DFT results

According to ωB97X-D3(BJ), the gas-phase abstraction Sc(N(CH3)2)3 + OH → Sc(CH3NCH2)(N(CH3)2)2 + H2O has a charge on Sc in the first product from Hirshfeld population analysis of 0.60 e, a r(O–H) for the bond formed in the second product of 0.96 angstrom, a Mayer bond index for the O-H bond formed in the second product of 1.00 and an O Hirshfeld charge (product 2) of -0.33 e.